{"formula": "double perovskite Nd2MgTiO6", "xc": "r2SCAN", "crystallographic density Dx [g/cm3]": 6.36, "E_compound − E_competing phases [meV atom⁻¹]": -26}
{"formula": "YMn4C4", "sg": "I4/m", "xc": "r2SCAN", "crystallographic density Dx [g/cm3]": 6.09, "E_compound − E_competing phases [meV atom⁻¹]": 76, "cohesive energy of the solid [eV/atom]": 5.40, "D(EF) [per eV per atom]": 0.39}
{"formula": "monoclinic ScTiPt2", "sg": "Cm", "xc": "r2SCAN", "formation energy per atom [eV/atom]": -1.16}
{"formula": "rhombohedral Mg5Mn3O8", "sg": "R-3m", "xc": "r2SCAN+U", "crystallographic density Dx [g/cm3]": 4.32, "E_compound − E_competing phases [meV atom⁻¹]": 23}
{"formula": "rhombohedral Y3RuSb4", "sg": "R-3m", "case": "no spin", "xc": "r2SCAN+rVV10", "formation energy per atom [eV/atom]": -0.99}
{"formula": "cubic SrCu2Ni2F12", "sg": "Pn-3", "xc": "r2SCAN+U", "bulk elastic modulus [GPa]": 46}
{"formula": "rhombohedral Y3CuAs2O2", "sg": "R3m", "xc": "r2SCAN+rVV10", "crystallographic density Dx [g/cm3]": 5.81, "E_compound − E_competing phases [meV atom⁻¹]": 108, "cohesive energy of the solid [eV/atom]": 5.92}
{"formula": "Nb4Mn2FeBe6", "sg": "R-3m", "xc": "r2SCAN", "formation energy per atom [eV/atom]": -0.12}
{"formula": "monoclinic V3NiSb5", "sg": "P21", "xc": "r2SCAN+rVV10", "largest atom-resolved magnetic moment [μ_B]": 2.12, "saturation magnetization [T]": 0.00, "magnitude of the spin polarisation P at the Fermi energy [%]": 0.00, "magnetic energy difference ΔE = E_other − EFM (lowest-energy other order) [meV per magnetic atom]": -192}
{"formula": "monoclinic Nb3In6Si", "sg": "Cm", "xc": "r2SCAN", "crystallographic density Dx [g/cm3]": 7.34, "E_compound − E_competing phases [meV atom⁻¹]": 89, "cohesive energy of the solid [eV/atom]": 4.01, "D(EF) [per eV per atom]": 0.52}
{"formula": "tetragonal LaVS4", "sg": "P4/nbm", "xc": "r2SCAN+rVV10", "formation energy per atom [eV/atom]": -1.41}
{"formula": "orthorhombic Al2CO", "sg": "Pmc21", "xc": "SCAN", "atomic volume [Å³ per atom]": 11.0}
{"formula": "orthorhombic Y7B3", "sg": "Cmcm", "xc": "r2SCAN", "crystallographic density Dx [g/cm3]": 4.56, "E_compound − E_competing phases [meV atom⁻¹]": 73, "cohesive energy of the solid [eV/atom]": 4.95, "D(EF) [per eV per atom]": 0.74}
{"formula": "orthorhombic Ag2GaAlO4", "sg": "Pnnm", "xc": "r2SCAN", "formation energy per atom [eV/atom]": -1.80}
{"formula": "tetragonal BaNi2N2", "sg": "I4/mcm", "xc": "r2SCAN", "bulk elastic modulus [GPa]": 97}
{"formula": "monoclinic BaSrBr4", "sg": "P21/m", "xc": "HSE06", "calculated smallest direct band-gap energy Eg,dir [eV]": 5.57}